DFT results

GW (G0W0 from r²SCAN) predicts that pucherite (BiVO<sub>4</sub>) has a calculated bandgap energy of 4.03 eV.
r2SCAN gives TiPtSi in P2<sub>1</sub>/m, monoclinic an imaginary dielectric function ε<sub>2</sub> (interband only) at 3 eV of 14 and an imaginary dielectric function ε<sub>2</sub> (interband only) at 5 eV of 11.
r2SCAN gives Mg2Pd9Zn in P4/mmm a B<sub>0</sub> of 151 GPa.
r2SCAN gives Mg4In15Ga in P4/mmm a Drude plasma frequency of 7.06 eV, an rms electron group velocity at E<sub>F</sub> of 11.4 ×10⁵ m/s, a ρ<sub>0</sub> × λ of 12.0 ×10⁻¹⁶ Ω m², a min. plasma freq. of 6.32 eV, a largest intraband plasma frequency of 7.39 eV and a product of bulk resistivity and mean free path (ρ<sub>0λ</sub>) along the optimal axis of 10.9 ×10⁻¹⁶ Ω m².
r²SCAN+U predicts that SrCoRuO6 in P312 has a heat of formation of -1.56 eV atom⁻¹.
r²SCAN+U predicts that CrIrF<sub>6</sub> in R-3, rhombohedral has a single-crystal elastic constant C11 of 93.6 GPa, a single-crystal elastic constant C12 of 12.9 GPa, a single-crystal elastic constant C13 of 48.9 GPa, a single-crystal elastic constant C33 of 106 GPa, a single-crystal elastic constant C44 of 65.0 GPa and a single-crystal elastic constant C14 of -31.3 GPa.
r2SCAN predicts that TaNb<sub>5</sub>W<sub>6</sub> in Immm, orthorhombic has a hyperbolic bandwidth of 0.00 eV and an average interband dielectric loss factor ε″ over the 800–2500 nm band of 25.
r2SCAN gives CsPdPu<sub>2</sub>S<sub>4</sub> in Cmcm, orthorhombic a DOS-weighted average of E − E<sub>F</sub> over occupied Pu 5f states of -0.98 eV, a n(S 3p) per atom summed over filled states of 4.6 and a DOS-weighted average of E − E<sub>F</sub> over occupied S 3p states of -3.25 eV.
r2SCAN predicts that Co<sub>2</sub>IrPd in R-3m, rhombohedral has a Co spin moment magnitude (with SOC) of 2.15 Bohr magnetons, an Ir spin moment magnitude (with SOC) of 0.54 Bohr magnetons, a Pd spin moment magnitude (with SOC) of 0.31 Bohr magnetons and a total spin moment (SOC included) of 4.88 μB per formula unit.
r2SCAN predicts that La<sub>2</sub>MgZn<sub>4</sub>In<sub>3</sub> in P-4m2, tetragonal has a distance between the nearest zinc and indium atoms of 2.59 Å, a distance between the nearest magnesium and zinc atoms of 2.74 Å and a distance between the nearest lanthanum and indium atoms of 3.41 Å.
r2SCAN gives Co3Ni3Ir in P63/m a principal component of the electric field gradient at the cobalt site of 3.98 ×10²¹ V/m², a Co-site field-gradient asymmetry parameter of 0.24, a size of the Co NMR quadrupolar coupling C<sub>Q</sub> of 40.5 MHz, a Co NQR frequency ν<sub>NQR</sub> (highest line) of 8.62 MHz, a principal component of the electric field gradient at the nickel site of -1.00 ×10²¹ V/m² and a Ni-site field-gradient asymmetry parameter of 0.01.
r²SCAN+rVV10 gives Cm<sub>2</sub>SiI<sub>2</sub> in P-3m1, trigonal an α<sub>s</sub> (opaque sample) of 72 %, a VLT (10 nm film) of 60 %, a hyperbolic bandwidth of 0.00 eV and an average interband dielectric loss factor ε″ over the 800–2500 nm band of 6.0.